Calculated properties

Crystal, Space group, Functional, Remark, Formation enthalpy [eV/atom]
TaHfO4, P-421m, TPSS, doubtful: it includes the strain energy of another functional's geometry, -3.00
NiPtRhFe, Pmmm, RPA@PBEsol, doubtful: it includes the strain energy of another functional's geometry, -0.19
Ti2Te, C2/m, PET-OMat-S (machine-learned potential), -, -0.50
FeBe4Ge, F-43m, DFT-r2SCAN, -, 0.01
PbCd3S4, Cc, DFT-r2SCAN, -, -0.69
HfLa2MgO6, R-3, TPSS, -, -3.42
MoTe2F, R-3m, MS-B86bl, doubtful: it includes the strain energy of another functional's geometry, -0.35
In3Cu4Co, P3m1, DFT-PBEsol, -, 0.34
Pt6IrMn, I4/mmm, DFT-HSE06, doubtful: it includes the strain energy of another functional's geometry, -0.29
Sr2PbH8, C2/m, RPA@r2SCAN, -, 0.02
CoNiSi2, P21/m, DFT-HSE06, -, -0.39
Ni7PtGe4, P-3m1, DFT-r2SCAN, -, -0.24